DFT results

According to LDA, trigonal Ti2NbAl3 (space group P-3m1, trigonal) has a mean atomic volume of 15.7 Å³ per atom. According to r2SCAN, orthorhombic Mn3HgS3Te (space group Pmm2, orthorhombic) (remark: not the ground state) has a lowest zone-center optical phonon frequency (negative if imaginary) of 19.52 cm^-1. At the r2SCAN level, HfNiBi (space group F-43m) (+3% biaxial strain in the (110) plane) shows an electronic DOS in a window of about ±0.2 eV centered on the Fermi energy of 0.586 states/eV per atom, a Fermi velocity averaged over the Fermi surface of 4.730 10⁵ m/s, an E_strained − E_unstrained of 16.45 meV/atom and an average of the two in-plane principal stresses (tension taken as positive) of 4.223 GPa. At the HSEsol level, trigonal Ga5AlAs6 (space group P31m, trigonal) shows a calculated band gap of 1.38 eV. According to r2SCAN, hexagonal iron(II) telluride (space group P63/mmc, hexagonal) (remark: without LO-TO splitting) has a top zone-centre optical mode of 176 cm^-1. At the PBEsol level, rhombohedral In7As2Sb5 (space group R3m, rhombohedral) ([11-20] axis strained uniaxially by +1.5%) shows a mean atomic volume of 32.9 Å³ per atom. According to rev-vdW-DF2, CrMoAu10 (space group C2/m) has an electronic DOS in a window of about ±0.4 eV centered on the Fermi energy of 0.641 states/eV per atom, a spin polarization around the Fermi energy of 18.48 % and a largest single-site spin moment (m_max) of 3.563 Bohr magnetons. According to r2SCAN, orthorhombic HfNb2Mo3 (space group Cmmm, orthorhombic) (with the lattice vectors of TaNb2Mo3) has an electron-phonon resistivity at 300 K of 12.1 μΩ·cm.